Simulation summary

Calculations on Mn$_5$PbBr$_{12}$ in C2/m with r²SCAN+U+rVV10 yield a depth of the opposite-spin VBM below the overall VBM of 0.09 eV and an E$_{CBM}$(opposite spin) − E$_{CBM}$ of 0.36 eV.
With r²SCAN+U, we obtain for MnZnF$_6$ in P$\bar{3}$1c a depth of the opposite-spin VBM below the overall VBM of 0.01 eV and an E$_{CBM}$(opposite spin) − E$_{CBM}$ of 0.98 eV.
Calculations on La$_3$CmO$_7$ in Cmcm with r2SCAN meta-GGA yield a depth of the opposite-spin VBM below the overall VBM of 0.77 eV and an E$_{CBM}$(opposite spin) − E$_{CBM}$ of 1.92 eV.
With r²SCAN+U, we obtain for RbTiP2O7 in P21/c a depth of the opposite-spin VBM below the overall VBM of 2.54 eV and an E$_{CBM}$(opposite spin) − E$_{CBM}$ of 0.67 eV.